crystal & symmetry & system & method & remark & result \\
\hline
amorphous In-Ga-Zn-O (In:Ga:Zn = 1:1:2) & - & O atom (bonded to 1 In, 2 Ga and 1 Zn; 3.16 Å from the defect) at interstitial H (charge -1; as a hydroxyl; nearest metals Zn at 2.5 Å, Ga at 2.5 Å, Zn at 2.6 Å, Ga at 2.7 Å and Zn at 2.8 Å) & r²SCAN & not checked against measurements; a learned potential made the glass; metals trap two of the electrons, and in HSE06 such forms are almost never as stable as charge +1; includes a lasting rearrangement of the glass; without the cell's charged background, about 0.2 eV higher per unit of positive charge; with the core hole its sign may differ & O 1s BE shift (initial state only) vs. mean O BE of the defect-free film 0.78 eV; initial-state ΔBE(O 1s) vs. the same atom without the defect 0.00 eV \\
amorphous InZnO_x (In/Zn = 1/5) & - & 11 O atoms (those within 4 Å of the defect) at an O vacancy (charge +2; the missing O was bonded to 2 In and 2 Zn; nearest metals In at 2.4 Å, In at 2.5 Å, Zn at 2.6 Å, Zn at 2.6 Å and Zn at 3.4 Å) & r²SCAN & not checked against measurements; a learned potential made the glass; without the cell's charged background, about 0.2 eV higher per unit of positive charge & mean O 1s binding energy shift in the initial-state approximation, relative to the same atoms without the defect 0.11 eV \\
cubic Mo3Si & Pm-3n & potassium diffusion by exchange with a vacancy, on the Mo sublattice, in a pair with one Mo vacancy & r²SCAN & not checked against measurements; activation energies built on it missed their lab check & activation energy for migration in the [010] direction 4.33 eV; upper bound on the migration barrier for three-dimensional diffusion 4.87 eV; peak energy of the highest impurity–vacancy exchange step, measured from the most strongly bound impurity–vacancy pair 4.33 eV \\
hexagonal NbSi2 & P6222 & migration of the hydrogen interstitial & PBEsol on rescaled r2SCAN geometries & not checked against measurements & 3D migration energy barrier E_m without zero-point correction 0.49 eV; activation energy for three-dimensional migration including r2SCAN zero-point energy 0.48 eV \\
amorphous In-Ga-Zn-O (In:Ga:Zn = 2:3:1) & - & Zn atom (bonded to 4 O; 3.49 Å from the defect) at interstitial H (charge -1; as a hydroxyl; nearest metals Ga at 2.5 Å, In at 2.7 Å, Ga at 2.9 Å, In at 2.9 Å and Ga at 3.1 Å) & r²SCAN & such values missed their lab check; a learned potential made the glass; metals trap two of the electrons, and in HSE06 such forms are almost never as stable as charge +1 & ⁶⁷Zn quadrupole coupling constant (C_Q) 22.3 MHz; asymmetry η_Q of the quadrupole coupling tensor 0.53 \\
single B atom adsorbed on W(211) & - & - & PBEsol & - & minimum adatom–W distance at the TS of the lowest-barrier hop 2.14 Å; vertical distance above the clean surface's outermost atom at the saddle of the minimum-barrier hop 0.84 Å; Bader charge at the saddle point of the lowest-barrier hop -0.63 e; magnitude of the adatom's Hirshfeld magnetic moment (spin only) at the easiest hop's transition state 0.00 μ_B \\
orthorhombic HfO2 & Pca21 & tantalum at the hafnium position neighboring magnesium at the hafnium position, charge -2, spin 1/2, about C1 symmetry, nucleus: Mg with 6 O at 2.12 to 2.30 Å, part of the defect, 3.65 Å from the atom with the most spin & DD-PBE0 on HSE06 geometries & the electron may be partly the host's own; the isotropic part lacks core polarization & isotropic HFCC of magnesium-25 -0.24 MHz; anisotropic ²⁵Mg hyperfine coupling constant b (A∥ = a + 2b) -0.09 MHz \\
AlN & - & titanium at the aluminum position neighboring carbon at the nitrogen position, charge +1, spin 1/2, about C3v symmetry, nucleus: N with 1 Ti at 1.92 Å and 3 Al at 1.92 to 1.93 Å, 3.15 Å from the atom with the most spin, mean of 3 alike & HSE06 & - & smallest-magnitude principal value of the ¹⁴N hyperfine tensor -0.68 MHz; intermediate-magnitude principal value of the ¹⁴N hyperfine tensor -0.81 MHz; A(¹⁴N) principal value (largest in magnitude) -0.90 MHz; core polarisation term of the ¹⁴N isotropic HFCC 0.42 MHz \\
bilayer of a-ZrO2 on top of a-Al2O3 & - & O atom (bonded to 4 Zr at 2.07 to 2.78 Å; 3.1 Å from the defect's centre; 5.9 Å into the amorphous ZrO2 from the other interface) at an O vacancy (charge +2; 5.7 Å into the amorphous ZrO2 from the interface) in a stack & r2SCAN ΔSCF on HSE06 geometries & atoms' shifts narrowly missed their lab check; one small model of the interface; includes a wider rearrangement of the stack & ΔE_B(O 1s) relative to the same atom in the defect-free system 0.74 eV \\
the reaction H2O* + F* → HF* + OH* on Al/Cu-terminated θ-CuAl2(101) & - & - & RPBE//rev-vdW-DF2 & not checked against measurements & reaction energy for separately adsorbed reactants and products 0.65 eV \\
Pt(111)/w-AlN(0001)/Pt(111) capacitor in short circuit & - & 8 cation planes thick, fcc Pt strained to fit the film, abrupt single-domain model, with 1/3 H added for each outermost cation at its top interface, polarized toward the top interface, at the interface that the polarization points toward & r2SCAN+rVV10 & not checked against measurements; an electrode reconstructed & maximum protrusion of film nitrogen beyond the film's outermost cations -0.62 Å \\
near-interface Ge dangling bond with two Si and one Ge back-bonds at SiO2 on strain-relaxed Si0.25Ge0.75(001) & - & 0.9 Å into the Si0.25Ge0.75 from interface 1, total charge 0, reaction: Ge-H + H2O → Ge-OH + H2 & HSE06 + transition-state theory with a kT/h prefactor & one path at one site in one model; the products have a lower arrangement; not checked against measurements & log10 of the ZPE-corrected reverse rate constant in s⁻¹ at 125 °C 0.7; log10 of the ZPE-corrected reverse rate constant in s⁻¹ at 400 °C 5.9 \\
short-circuited SrVO3(001)/Hf0.5Zr0.5O2(001)/SrVO3(001) capacitor with a polar Pca2_1 film and SrO-terminated electrodes & - & 8 cation planes thick, ordered alloy, cubic perovskite SrVO3 strained to fit the film, abrupt single-domain model, polarization counted from cubic fluorite & r2SCAN+rVV10 & this method missed its lab check; the electrode is strained by up to 6.8%; sensitive to spin; includes any change in the interface's bonding & n-type Schottky barrier for P away from the electrode relative to P toward it -0.73 eV; effective screening length of the electrodes -0.051 Å \\
the second intermediate in the aqueous cleavage of the Si-H bond of Si(SiH3)F2-H (a cluster model of silicon) by NH2O⁻ & - & 3 further explicit waters, etchant at 1 mol/L, associative path; at this point: adduct & ωB97M-V/SMD//B3LYP-D4 & - & Wiberg bond index of the Si–H bond to the leaving group 0.72; partial charge on the central Si from IAO population analysis 1.37 e; charge of the departing H atom in the intrinsic atomic orbital basis -0.32 e \\
Hf on W's site in amorphous W36Si14N50 & - & mean over sites & PBEsol on r2SCAN geometries & not checked against measurements; a learned potential made the glass & ΔE_sub, reference: bulk Hf, bulk W -2.05 eV \\
cubic BN & - & interstitial iron atom, q = -1, 1 unpaired spin, defect density 1e20 cm⁻³, without phonon-carrier scattering & PBEsol (partly with r2SCAN force constants) + T-matrix and Boltzmann transport & the same calculation in r2SCAN missed its lab check on dopants that give free carriers; the defect's scattering is probably a little low; leaves out scattering by the defect's spin or reorientation; from a small supercell, whose images affect the defect strongly; sensitive to a small gap between the defect's levels & defect contribution to the mean phonon scattering rate at 3 THz 13 ns⁻¹; defect contribution to the mean phonon scattering rate at 4 THz 91 ns⁻¹; defect contribution to the mean phonon scattering rate at 6 THz 340 ns⁻¹; defect contribution to the mean phonon scattering rate at 8 THz 250 ns⁻¹; defect contribution to the mean phonon scattering rate at 12 THz 250 ns⁻¹; defect contribution to the mean phonon scattering rate at 16 THz 210 ns⁻¹ \\